Computed values

Within dielectric-dependent range-separated hybrid r²SCAN, complex of Re_Mo and a nearby H adatom in unsupported monolayer 2H-MoS2 (remark: such values missed their lab check) is found to have a trap level Et − Ev (2+/+) of 0.46 eV, a trap depth Ec − Et (2+/+) of 2.30 eV, a charge-state transition energy E(+2/+1) on the absolute vacuum scale of -6.20 eV, a trap level Et − Ev (+/0) of 1.04 eV, a trap depth Ec − Et (+/0) of 1.72 eV and a charge-state transition energy E(+1/0) on the absolute vacuum scale of -5.62 eV.
Within transition-state theory on RPBE//r²SCAN+rVV10, the reaction O-MoCl4* + H2 → O-MoHCl3* + HCl (co-reactant's ligand exchange; following O-H* + MoCl5 → O-MoCl4* + HCl; the grafted Mo is bonded to one O of the surface) on low-cristobalite SiO2(101) with 4.9 single silanol groups per square nanometre (1.63 nm² cell) (remark: r2SCAN+rVV10 missed its lab check on barriers) is found to have a log10(rate/s⁻¹) per free site from the gas at 1 Torr, 100 °C of -13.0, a log10(rate/s⁻¹) per free site from the gas at 1 Torr, 200 °C of -9.5, a log10(rate/s⁻¹) per free site from the gas at 1 Torr, 300 °C of -7.3 and a log10(rate/s⁻¹) per free site from the gas at 1 Torr, 400 °C of -5.7.
tetragonal AlPd5I2 (I4/mmm) (r2SCAN structure) was studied in r²SCAN with spin–orbit coupling + Boltzmann transport with a constant mean free path (remark: the same calculation in r2SCAN missed its lab check; without dispersion, so weakly bound layers or chains may lie too far apart; so anisotropic that a polycrystal's value can lie far from the mean), where its weak-field ordinary Hall coefficient at 295 K with the magnetic field along the a axis equals -1.49 ×10⁻¹⁰ m³/C, its low-field ordinary Hall coeff. (295 K, B ∥ c, n-type negative) equals -5.07 ×10⁻¹⁰ m³/C and its low-field ordinary Hall constant at 295 K, averaged over field directions (positive if hole-like) equals -2.68 ×10⁻¹⁰ m³/C.
CaHfO3 with the perovskite structure ((110) film at 0% biaxial strain, space group P-1) was studied in r²SCAN+rVV10 (remark: not checked against measurements), where its effective co-ordination number of hafnium equals 6, its largest deviation of Hf from its ideal lattice site equals 0.00 Å and its largest deviation of O from its ideal lattice site equals 0.62 Å.
An O atom (bonded to 2 In and 2 Zn; 3.76 Å from the defect) at an O vacancy (charge 0; the missing O was bonded to 1 In, 1 Ga and 1 Zn; nearest metals Ga at 1.8 Å, In at 2.1 Å, Zn at 2.4 Å, Ga at 2.8 Å and Ga at 3.2 Å) in amorphous InGaZnO4 was studied in LAK on r²SCAN geometries (remark: such values missed their lab check; a learned potential made the glass; it may ionize in a larger cell), where its C_Q (e²qQ/h) of ¹⁷O equals -1.71 MHz.
Within ωB97X-D3(BJ), gaseous Hnacnac (name: N,N'-dimethyl-2,4-pentanediimine (enamine)) is found to have a bond length between N and H of 1.024 Å.
Within DD-r²SCAN, a zinc-site vacancy next to an oxygen-site vacancy (V_Zn–V_O) in ZnO (in its lowest form at each charge) (remark: not checked against measurements) is found to have an algebraically smallest eigenvalue of Pij, the elastic dipole tensor, in the 0 charge state (positive if the crystal expands) of 6.8 eV, an intermediate principal elastic dipole component, charge 0 (sign convention: positive = expansive) of 8.2 eV and a largest principal value of the elastic dipole tensor in charge state 0 (positive for lattice expansion) of 8.5 eV.
Within PBE0-D3(BJ)//ωB97X-D3(BJ), dissociative electron attachment to gas-phase SiF2Cl2 yielding SiFCl2⁻ + F (remark: not checked against measurements) is found to have an Eth (thermochemical, 0 K) of 3.80 eV.
Within transition-state theory on r²SCAN-D4//PBE0-D3(BJ), the gas-phase reaction TiCp(OMe)3 + H2 → TiH(OMe)3 + CpH (remark: not checked against measurements) is found to have a log10 of the effective first-order rate constant in s⁻¹ for 100 Pa of coreactant at 200 °C of -16.0, a log10 of the effective first-order rate constant in s⁻¹ for 100 Pa of coreactant at 300 °C of -12.5 and a log10 of the effective first-order rate constant in s⁻¹ for 100 Pa of coreactant at 400 °C of -10.1.
Within HSE, a Ga atom (bonded to 5 O at 1.87 to 2.03 Å; 5.6 Å into the amorphous InGaZnO4 from the interface) in a stack of amorphous Al2O3 on amorphous InGaZnO4 (remark: one small model of the interface) is found to have an IAO atomic charge of gallium in the electronic ground state of 1.02 e.
A hydroxyl's H at interstitial H (charge -1; with two electrons trapped on metals) in amorphous In-Ga oxide (In:Ga = 1:5) was studied in HSE06 on r²SCAN geometries (remark: such values missed their lab check, which had only other elements; a learned potential made the glass; some sites include a lasting rearrangement of the glass; most sites are probably less stable than at charge +1), where its absolute ²H quadrupole coupling constant C_Q, averaged over 8 sites equals 0.233 MHz, its ²H quadrupole coupling e²qQ/h (C_Q), smallest magnitude among 8 sites equals 0.153 MHz, its largest ²H NMR quadrupolar coupling magnitude C_Q in a set of 8 sites equals 0.305 MHz and its ²H NQCC (C_Q) magnitude scatter (1σ, N = 8 sites) equals 0.050 MHz.
a supported Al_2 cluster on bare m-HfO2(-111) (lowest flat-lying form) was studied in r²SCAN+rVV10, where its smallest Al-Al separation within the cluster equals 2.45 Å, its shortest bond length to surface O equals 1.76 Å, its cluster charge by Bader (QTAIM) partitioning equals 1.20 e, its total Hirshfeld spin moment of the cluster equals 0.0 μB and its E_adh (vs. isolated cluster at its as-adsorbed geometry, positive if bound) equals 3.38 eV.
CH3CH(CH3)NC(CH3)O(ads) on Cu(111) was studied in rev-vdW-DF2, where its closest O(ads)–Cu(surf) contact equals 2.11 Å, its closest N(ads)–Cu(surf) contact equals 2.03 Å, its longest carbon-carbon bond length in the adsorbate equals 1.53 Å, its C–O bond distance in the adsorbate equals 1.31 Å and its longest C-N bond length in the adsorbate equals 1.47 Å.
a parallel bilayer of MoSe2 sliding from AbA BcB to AbA CaC stacking (at -2% biaxial strain, sites lettered from the bottom, anions in capitals) was studied in rev-vdW-DF2 (remark: not checked against measurements; sensitive to the choice of valence shells), where its line energy of a shear domain wall in the Frenkel-Kontorova model equals 0.951 eV/nm, its FK-model line energy of a tensile stacking boundary equals 1.511 eV/nm and its Frenkel–Kontorova width of a tensile-type domain wall equals 6.47 nm.
Within r²SCAN, a substitutional nitrogen impurity (N_O) in amorphous Ga2O3 (charge 0, with N bonded to Ga at 1.94 Å, Ga at 1.95 Å, Ga at 1.97 Å) (remark: a learned potential made the glass) is found to have a net Bader charge of that nitrogen atom of -1.22 e.
Within r²SCAN, a Zn atom (bonded to 5 O; 3.35 Å from the defect) at an O vacancy (charge 0; the missing O was bonded to 2 In and 1 Zn; nearest metals In at 1.7 Å, Zn at 1.8 Å, In at 1.9 Å, In at 3.3 Å and Zn at 3.3 Å) in In-Ga-Zn oxide (amorphous, 3:1:1 metal atomic ratio) (remark: such values missed their lab check; a learned potential made the glass; it may ionize in a larger cell; includes a lasting rearrangement of the glass) is found to have a ⁶⁷Zn C_Q of -13.4 MHz and an asymmetry ηQ of the quadrupole coupling tensor of 0.46.
The Frank partial of interstitial type in AlAs (F-43m) (Burgers vector 1/3⟨111⟩, line along ⟨110⟩, fault plane (111), lowest core structure found, dipole array with cores 19 Å apart) was studied in r²SCAN (remark: not checked against measurements; the cell has little or no gap, so it may not be converged), where its smallest bond angle in the arsenic-core dislocation structure equals 75 degrees and its upper limit of the bond-angle range at the As core equals 162 degrees.
Within r²SCAN+rVV10, one Ne atom in organosilica glass (SiCOH) with Si:CH3 = 3:1 (model composition Si30C10O55H30) (remark: not checked against measurements; the glass is a bond-switching model) is found to have an energy barrier for permeation from the gas phase to the highest saddle point on the most favourable path through the glass, median across 5 simulation cells of 0.09 eV, an E_top − E_gas for permeation, ZPE included (highest point of the easiest path through the glass above the free-gas level, 5-cell median) of 0.11 eV, a median percolation barrier for diffusion through 5 glass cells, each measured from its deepest site of 0.24 eV and a ZPVE-corrected diffusion energy barrier (top of the easiest percolation path through the glass, lowest-energy site taken as zero, median over 5 cells) of 0.25 eV.
the gas-phase reaction Zn(vinyl)Cl → ZnHCl + C2H2 was studied in transition-state theory on ωB97M-V//PBE0-D3(BJ) (remark: not checked against measurements), where its log10[k∞(200 °C)/s⁻¹] equals -15.2, its log10[k∞(300 °C)/s⁻¹] equals -10.1 and its log10[k∞(400 °C)/s⁻¹] equals -6.5.
Within harmonic transition-state theory on r²SCAN+rVV10//rev-vdW-DF2, TiCl4* + AlH3* → AlH3Cl* + TiCl3* on Al3Ti(110) (Al termination) (remark: the same calculation in rev-vdW-DF2 missed its lab check on barriers) is found to have a log10 of the forward rate constant in site⁻¹ s⁻¹ at 200 °C and unit coverages of 5.8, a log10 of the forward rate constant in site⁻¹ s⁻¹ at 300 °C and unit coverages of 7.0 and a log10 of the forward rate constant in site⁻¹ s⁻¹ at 400 °C and unit coverages of 7.8.
Within transition-state theory on optB88-vdW//r²SCAN+rVV10, MoCl5 adsorbed on a full inhibitor layer of hexanethiol (bound by HexSH → C6H13S* + ½ H2; 6.1 per nm²) on clean (110) surface of tungsten (1.48 nm² cell) (remark: not checked against measurements; each molecule is taken to wait as the bound ion; the adsorbed precursor is ionized, so this holds only at about one per cell; with estimated vibrations) is found to have an activation energy of non-dissociative desorption at 400 °C (Arrhenius) of 1.13 eV, a lg(k_des/s⁻¹), molecular desorption, T = 250 °C of 5.9, a lg(k_des/s⁻¹), molecular desorption, T = 400 °C of 8.4 and a lg(k_des/s⁻¹), molecular desorption, T = 550 °C of 9.9.
The reaction Hf(NMe2)4 → C8H23HfN4* + H* (by C-H scission; Hf(NMe2)4 = tetrakis(dimethylamido)hafnium) at a full inhibitor layer of HCOOH (bound by HCOOH → CHO2* + ½ H2; 7.6 per nm²) on clean (0001) surface of ruthenium (1.57 nm² cell) was studied in r²SCAN+rVV10 (remark: not checked against measurements; the inhibitors move aside, over an unknown barrier), where its apparent activation energy relative to the separated reactants equals 0.11 eV, its reaction barrier from the adsorbed state equals 1.10 eV, its change in transition-state energy due to the inhibitor (inhibited − uninhibited, most favorable site on each) equals 3.69 eV and its reaction energy from the separated reactants to the adsorbed products equals -0.64 eV.
Within optB86b-vdW on r²SCAN geometries, platinum diffusion by exchange with a vacancy in hexagonal TaSi2 (P6222) (on Ta's site, paired with a vacancy of Ta) (remark: not checked against measurements) is found to have a solute–vacancy binding energy (positive = attractive) of 0.31 eV.
Within LAK on r²SCAN geometries, an O atom (bonded to 2 Ga and 2 Zn; 3.51 Å from the defect) at an O vacancy holding one H (charge +1; as H on metal; the missing O was bonded to 1 Ga and 2 Zn; nearest metals Ga at 1.9 Å, Zn at 2.0 Å, Zn at 2.3 Å, In at 3.0 Å and Ga at 3.4 Å) in In-Ga-Zn oxide (amorphous, 5:1:3 metal atomic ratio) (remark: such values missed their lab check; a learned potential made the glass) is found to have a C_Q (e²qQ/h) of ¹⁷O of 3.06 MHz.
Within r²SCAN-D4//ωB97X-D3(BJ), dissociative ionization of gaseous FeI3 into FeI2 + I⁺ + 2 e⁻ by electron impact (remark: not checked against measurements; includes a large, rough spin-orbit shift) is found to have an Eth (thermochemical, 0 K) of 12.29 eV.
Within ωB97M-V//ωB97X-D3(BJ), gaseous ZrCl3(acac) (name: (acetylacetonato)trichlorozirconium) is found to have a C 2p component of the MO hosting the attached electron after geometry relaxation of the anion of 64 %, an O 2p component of the MO hosting the attached electron after geometry relaxation of the anion of 14 %, a Zr 4d component of the MO hosting the attached electron after geometry relaxation of the anion of 8 %, a H 1s component of the MO hosting the attached electron after geometry relaxation of the anion of 8 % and a √⟨r²⟩ of the excess-electron orbital at the anion's equilibrium structure of 2.2 Å.
NH3 adsorbed on Ni-terminated δ-Ni2Si(100) (axes b < a < c) was studied in detailed balance with unit sticking on rev-vdW-DF2 (remark: this method missed its lab check on binding energies), where its base-10 logarithm of the desorption rate constant in s⁻¹ at 200 °C equals 3.1, its base-10 logarithm of the desorption rate constant in s⁻¹ at 300 °C equals 5.2 and its base-10 logarithm of the desorption rate constant in s⁻¹ at 400 °C equals 6.6.
Within one-shot HSE06 on r²SCAN+rVV10 orbitals and geometries, a freestanding Hf0.5Zr0.5O2 membrane with (001) faces and 6 cation layers, derived from the polar oIII polymorph (Pca2_1) (polar axis c, Hf and Zr in alternate planes, 1×2 cell, with 2 × (OH⁻ added on the positive face and H⁺ added on the negative face), doped with 1 La for Hf and 1 interstitial H per 53 Å² cell, dopants in the middle layers) (remark: not checked against measurements; includes a lasting rearrangement of the host; sensitive to the arrangement of H; the k-mesh can miss a band edge) is found to have an ionisation potential at the positive polar surface of 7.59 eV, an E_vac − E_VBM at the negative polar surface of 7.62 eV, an electron affinity E_vac − EC on the side with positive bound polarization charge of 2.33 eV, an EA (negative polar face) of 2.37 eV and a calculated electronic band gap (counting any surface states) of 5.3 eV.
gaseous RuO3(OH)I was studied in ωB97X-D3(BJ) (remark: a species has a lower, rearranged form), where its net dipole moment equals 1.04 D.
Within LDA, zinc- and titanium-codoped wurtzite AlN, with 8.33% and 8.33% of cation sites occupied, respectively ((0001) film at -1% biaxial strain, one quasi-random Al40Zn4Ti4N48 cell) (remark: not checked against measurements) is found to have a √(C33^D/ρ) of 10.06 km/s.
Mn on Zr's site in monoclinic ZrO2 (P21/c) (in its lowest form at each charge) was studied in r²SCAN (remark: the supercell may bias an open shell's anisotropy; not checked against measurements), where its P_min (q = -2, EF at VBM), lowest principal value of the elastic dipole tensor Pij (P > 0 for expansion) equals 1.0 eV, its elastic dipole tensor, middle principal component, q = -2, EF at VBM, positive if the defect expands the lattice equals 1.1 eV and its largest principal value of the elastic dipole tensor in charge state -2 with the Fermi level at the VBM (positive for lattice expansion) equals 9.4 eV.
Within r²SCAN+rVV10, B-doped wurtzite Al0.75Sc0.25N with B on 8.33% of cation sites ((0001) film at -3% biaxial strain, one quasi-random Al32Sc12B4N48 cell, single domain) (remark: not checked against measurements) is found to have a piezoelectric modulus e33 of 1.48 C/m², a piezoelectric modulus e31 of -0.67 C/m², a piezoelectric modulus e15 of -0.55 C/m² and a substrate-clamped piezoelectric coefficient (e31,f) of -1.28 C/m².